First-principles data

Crystal  Space group  Method  Log moment slope with log volume  Hydrostatic bulk modulus [GPa]
Pd3Ni3S8  R-3m, no. 166  r²SCAN  9.64  115